AgNCS (space group P21/m) by r2SCAN+D3(BJ) => formation energy per atom 0.19 eV atom⁻¹; vs experiment: AgNCS (thiocyanate, C2/c): formation enthalpy = 21 kcal/mol (298 K)
InGa2N2As (space group Imm2), -1.5% biaxial strain in the (001) plane by GGA-PBEsol => volume per atom 15.7 Å³ per atom
BiSF (space group P6₃mc) by r²SCAN => formation energy per atom -1.35 eV atom⁻¹
Ta₂W₃Ni (space group R3̄m) by rSCAN => DOS within ~0.2 eV of E_F 1.225 states/eV per atom
chalcopyrite AgTlSe₂ (space group I4̄2d), -2.25% biaxial strain in the (100) plane, other dimensions held by r²SCAN => elastic strain energy 9.562 meV per atom, mean biaxial stress (tension positive) -2.449 GPa
GeV₂C₂Sn (space group P3m1), on the lattice of GeSi2C2Sn by PET-OMat-S (machine-learned potential) (remark: without LO-TO splitting) => top zone-centre optical mode 637 cm-1
V₂MnRu₃ (space group P4/mmm) by GGA-PBEsol (remark: not the ground state) => a 2.988 Å, c 8.838 Å, mass per unit volume 9.683 g/cm^3, mean distance to the closest neighbouring atom 2.548 Å, average nearest-neighbor distance around Ru (CN = 14) 2.746 Å
Na3TaS4 (space group I-42m) by HSE (remark: doubtful) => direction-averaged hole mass m_h (harmonic mean) 3.314 m_e
InGa5As6 (space group P31m), -1.5% uniaxial strain along [11-20] by MACE-MPA-0 (machine-learned potential) => lowest Γ-point phonon frequency excluding acoustic modes (imaginary reported as negative) 54.87 cm-1
Sc2ZnIn (space group P4/mmm), +2.25% shear strain between [100] and [001] by GGA-PBEsol => DOS within ~0.2 eV of E_F 0.754 states/eV per atom, mean Fermi velocity ⟨v_F⟩ 2.765 10⁵ m/s, elastic strain energy 2.328 meV per atom, shearing stress 1.676 GPa
Mg₂PbSnS₄ (space group Pmm2) by DD-r2SCANH => computed E_gap 1.46 eV
Mg₃ZnO₄ (space group P3m1), +2% uniaxial strain along [0001] by GGA-PBEsol => elastic strain energy 2.182 meV per atom, uniaxial tensile stress (negative in compression) 3.280 GPa
CsBa₂F₅ (space group I4/mmm) by rev-vdW-DF2 => direction-averaged hole mass m_h (harmonic mean) 3.788 m_e
TiCoSi (space group P4/nmm) by OFR2 => DOS within ~0.4 eV of E_F 0.694 states/eV per atom
zinc silicon nitride (space group R3m), -0.5% biaxial strain in the (10-10) plane by ωB97X => computed E_g^dir 7.310 eV
Sc₂InAl₃N₆ (space group P3̄m1), +0.8% biaxial strain in the (0001) plane by r²SCAN => elastic strain energy 2.111 meV per atom, mean biaxial stress (tension positive) 4.448 GPa
MgSc₂In (space group C2/m) by SOGGA11 => DOS within ~0.4 eV of E_F 0.913 states/eV per atom
Ta₂NbRu₂Cu (space group P4mm) by GGA-PBEsol (remark: doubtful) => free-carrier plasma energy in the c direction 2.448 eV
Sn₃SSeTe (space group Cm) by PBE0-1/3 => volume per atom 29.1 Å³ per atom
SrPdO₃ (space group P6₃mc) by LDA => direction-averaged hole mass m_h (harmonic mean) 2.355 m_e
Cs₅F₄Cl (space group C2/m) by HISS+SOC => computed E_g^dir 7.184 eV
TaRh₂Al (space group P4/mmm) by vdW-DF3-opt1 => DOS within ~0.2 eV of E_F 0.510 states/eV per atom, mean Fermi velocity ⟨v_F⟩ 5.858 10⁵ m/s
BaSr₃Cl₄I₄ (space group I4mm) by GGA-PBEsol (remark: doubtful) => direction-averaged hole mass m_h (harmonic mean) 0.614 m_e
Ni₇Ge (space group Fm3̄m), +3.6% biaxial strain in the (001) plane, other dimensions held by PET-OMat-S (machine-learned potential) (remark: without LO-TO splitting) => top zone-centre optical mode 255 cm-1